Computed values

We ran r2SCAN+rVV10 on PdBi8O8Br12 [C2/m] and found that its shear modulus is 23 GPa and its Young's modulus is 58 GPa.
We ran r2SCAN on Ba4GeO3 [P21/m] and found that its shear modulus is 22 GPa and its Young's modulus is 58 GPa.
When SrInSnBr5 [P21/c] is calculated with r2SCAN+rVV10, the shear modulus is 11 GPa and the Young's modulus is 30 GPa.
When Y-124 [Cmmm] is calculated with r2SCAN, the shear modulus is 50 GPa and the Young's modulus is 132 GPa.